Computed values

Q: What does HSE06 give for an N vacancy near the interface of Si3N4 on the polar faces of GaN (3.7 Å into the amorphous Si3N4 from interface 2, the N face, (000-1), of GaN against Si3N4, at a site bonded to 3 Si) (remark: one site in one model; includes a wider rearrangement of the stack; the carrier is trapped on other atoms nearby; not converged with the cell's size; this method missed its lab check; includes rebonding)?
A: The vertical transition level relative to the valence band maximum of GaN, q = 0 → -1 is 2.98 eV, the E_rel (q: 0 → -1, after the vertical transition) is 1.29 eV and the mass-weighted distortion ΔQ (0/-1) is 3.3 amu^½ Å.

Q: What does HSE06 give for V_N near the SiO2/GaN(1-100) interface (1.7 Å deep in GaN, measured from interface 1, 4-fold coordinated by Ga) (remark: one site in one model; one charge is only metastable; this method missed its lab check; includes rebonding)?
A: The vertical transition level relative to the valence band maximum of GaN, q = -3 → -2 is 3.72 eV, the E_rel (q: -3 → -2, after the vertical transition) is 0.78 eV and the mass-weighted distortion ΔQ (-2/-3) is 4.0 amu^½ Å.